Simulation summary

CaAgNiReO6 (P21), temperature: 300
functional: r²SCAN+U
remark: without scattering by spins
lattice thermal conductivity in its best direction at 300 K by the Boltzmann equation in r2SCAN+U: 3.08 W/(m K)
mean lattice thermal conductivity with one isotope of each element at 300 K by the Boltzmann equation in r2SCAN+U: 2.89 W/(m K)
lattice thermal conductivity along a at 300 K by the Boltzmann equation in r2SCAN+U: 3.08 W/(m K)
lattice thermal conductivity along b at 300 K by the Boltzmann equation in r2SCAN+U: 2.91 W/(m K)
lattice thermal conductivity along c at 300 K by the Boltzmann equation in r2SCAN+U: 2.66 W/(m K)

Ti$_5$V$_2$O$_{13}$ (P$\bar{1}$), temperature: 300
functional: r²SCAN+U
remark: without scattering by spins
lattice thermal conductivity in its best direction at 300 K by the Boltzmann equation in r2SCAN+U: 4.78 W/(m K)
mean lattice thermal conductivity with one isotope of each element at 300 K by the Boltzmann equation in r2SCAN+U: 4.05 W/(m K)
lattice thermal conductivity along a at 300 K by the Boltzmann equation in r2SCAN+U: 4.46 W/(m K)
lattice thermal conductivity along b at 300 K by the Boltzmann equation in r2SCAN+U: 3.76 W/(m K)
lattice thermal conductivity along c at 300 K by the Boltzmann equation in r2SCAN+U: 3.68 W/(m K)

CaCuO2 (P4/mmm), temperature: 300
functional: r²SCAN+U
remark: without scattering by spins
lattice thermal conductivity in its best direction at 300 K by the Boltzmann equation in r2SCAN+U: 11.25 W/(m K)
mean lattice thermal conductivity with one isotope of each element at 300 K by the Boltzmann equation in r2SCAN+U: 10.17 W/(m K)
lattice thermal conductivity along a at 300 K by the Boltzmann equation in r2SCAN+U: 11.25 W/(m K)
lattice thermal conductivity along b at 300 K by the Boltzmann equation in r2SCAN+U: 11.25 W/(m K)
lattice thermal conductivity along c at 300 K by the Boltzmann equation in r2SCAN+U: 7.59 W/(m K)

monoclinic WO3 (P21/c), temperature: 300
functional: r²SCAN+U
lattice thermal conductivity in its best direction at 300 K by the Boltzmann equation in r2SCAN+U: 9.78 W/(m K)
mean lattice thermal conductivity with one isotope of each element at 300 K by the Boltzmann equation in r2SCAN+U: 6.98 W/(m K)
share of the heat-carrying phonons' scattering that is by four-phonon collisions at 300 K by the Boltzmann equation in r2SCAN+U: 7.8 %
free path beyond which half of the heat is carried at 300 K by the Boltzmann equation in r2SCAN+U: 14.2 nm
lattice thermal conductivity along a at 300 K by the Boltzmann equation in r2SCAN+U: 9.78 W/(m K)
lattice thermal conductivity along b at 300 K by the Boltzmann equation in r2SCAN+U: 5.68 W/(m K)

delafossite copper indium oxide, temperature: 300, grain: 50
functional: r²SCAN+U
lattice thermal conductivity in its best direction at 300 K by the Boltzmann equation in r2SCAN+U: 38.67 W/(m K)
mean lattice thermal conductivity with one isotope of each element at 300 K by the Boltzmann equation in r2SCAN+U: 31.48 W/(m K)
share of the heat-carrying phonons' scattering that is by four-phonon collisions at 300 K by the Boltzmann equation in r2SCAN+U: 11.3 %
free path beyond which half of the heat is carried at 300 K by the Boltzmann equation in r2SCAN+U: 173.0 nm
lattice thermal conductivity along a at 300 K by the Boltzmann equation in r2SCAN+U: 26.77 W/(m K)
lattice thermal conductivity along b at 300 K by the Boltzmann equation in r2SCAN+U: 26.77 W/(m K)

Co$_4$Mn$_5$O$_{10}$ (Cc), temperature: 300
functional: r²SCAN+U
remark: without scattering by spins
lattice thermal conductivity in its best direction at 300 K by the Boltzmann equation in r2SCAN+U: 6.00 W/(m K)
mean lattice thermal conductivity with one isotope of each element at 300 K by the Boltzmann equation in r2SCAN+U: 4.56 W/(m K)
lattice thermal conductivity along a at 300 K by the Boltzmann equation in r2SCAN+U: 3.60 W/(m K)
lattice thermal conductivity along b at 300 K by the Boltzmann equation in r2SCAN+U: 4.08 W/(m K)
lattice thermal conductivity along c at 300 K by the Boltzmann equation in r2SCAN+U: 6.00 W/(m K)

Ba$_6$Mn$_5$O$_{15}$ (R32), temperature: 300
functional: r²SCAN+U
remark: without scattering by spins
lattice thermal conductivity in its best direction at 300 K by the Boltzmann equation in r2SCAN+U: 4.27 W/(m K)
mean lattice thermal conductivity with one isotope of each element at 300 K by the Boltzmann equation in r2SCAN+U: 2.95 W/(m K)
lattice thermal conductivity along a at 300 K by the Boltzmann equation in r2SCAN+U: 2.28 W/(m K)
lattice thermal conductivity along b at 300 K by the Boltzmann equation in r2SCAN+U: 2.28 W/(m K)
lattice thermal conductivity along c at 300 K by the Boltzmann equation in r2SCAN+U: 4.27 W/(m K)

monoclinic cupric oxide (C2/c), temperature: 300
functional: r²SCAN+U
remark: without scattering by spins
lattice thermal conductivity in its best direction at 300 K by the Boltzmann equation in r2SCAN+U: 69.51 W/(m K)
mean lattice thermal conductivity with one isotope of each element at 300 K by the Boltzmann equation in r2SCAN+U: 56.26 W/(m K)
lattice thermal conductivity along a at 300 K by the Boltzmann equation in r2SCAN+U: 68.18 W/(m K)
lattice thermal conductivity along b at 300 K by the Boltzmann equation in r2SCAN+U: 58.51 W/(m K)
lattice thermal conductivity along c at 300 K by the Boltzmann equation in r2SCAN+U: 37.04 W/(m K)
measured: thermal conductivity 13.5 W/(m K) (298 K), thermal conductivity 17.7 W/(m K) (ceramic, 310.9 K)

CuBe$_2$CoO$_4$ (P$\bar{3}$m1), temperature: 300
functional: r²SCAN+U
lattice thermal conductivity in its best direction at 300 K by the Boltzmann equation in r2SCAN+U: 155.42 W/(m K)
mean lattice thermal conductivity with one isotope of each element at 300 K by the Boltzmann equation in r2SCAN+U: 127.47 W/(m K)
share of the heat-carrying phonons' scattering that is by four-phonon collisions at 300 K by the Boltzmann equation in r2SCAN+U: 5.3 %
free path beyond which half of the heat is carried at 300 K by the Boltzmann equation in r2SCAN+U: 84.5 nm
lattice thermal conductivity along a at 300 K by the Boltzmann equation in r2SCAN+U: 155.42 W/(m K)
lattice thermal conductivity along b at 300 K by the Boltzmann equation in r2SCAN+U: 155.42 W/(m K)

MnZr(BO3)2 (R-3), temperature: 300
functional: r²SCAN+U
remark: without scattering by spins
lattice thermal conductivity in its best direction at 300 K by the Boltzmann equation in r2SCAN+U: 7.32 W/(m K)
mean lattice thermal conductivity with one isotope of each element at 300 K by the Boltzmann equation in r2SCAN+U: 6.87 W/(m K)
lattice thermal conductivity along a at 300 K by the Boltzmann equation in r2SCAN+U: 7.32 W/(m K)
lattice thermal conductivity along b at 300 K by the Boltzmann equation in r2SCAN+U: 7.32 W/(m K)
lattice thermal conductivity along c at 300 K by the Boltzmann equation in r2SCAN+U: 5.52 W/(m K)

NiPtCr2O6 (R3), temperature: 300
functional: r²SCAN+U
remark: without scattering by spins
lattice thermal conductivity in its best direction at 300 K by the Boltzmann equation in r2SCAN+U: 28.92 W/(m K)
mean lattice thermal conductivity with one isotope of each element at 300 K by the Boltzmann equation in r2SCAN+U: 29.28 W/(m K)
lattice thermal conductivity along a at 300 K by the Boltzmann equation in r2SCAN+U: 28.92 W/(m K)
lattice thermal conductivity along b at 300 K by the Boltzmann equation in r2SCAN+U: 28.92 W/(m K)
lattice thermal conductivity along c at 300 K by the Boltzmann equation in r2SCAN+U: 28.91 W/(m K)

CdNiPd$_2$O$_6$ (Cmmm), temperature: 300
functional: r²SCAN+U
lattice thermal conductivity in its best direction at 300 K by the Boltzmann equation in r2SCAN+U: 40.59 W/(m K)
mean lattice thermal conductivity with one isotope of each element at 300 K by the Boltzmann equation in r2SCAN+U: 35.21 W/(m K)
share of the heat-carrying phonons' scattering that is by four-phonon collisions at 300 K by the Boltzmann equation in r2SCAN+U: 7.2 %
free path beyond which half of the heat is carried at 300 K by the Boltzmann equation in r2SCAN+U: 202.0 nm
lattice thermal conductivity along a at 300 K by the Boltzmann equation in r2SCAN+U: 31.51 W/(m K)
lattice thermal conductivity along b at 300 K by the Boltzmann equation in r2SCAN+U: 29.44 W/(m K)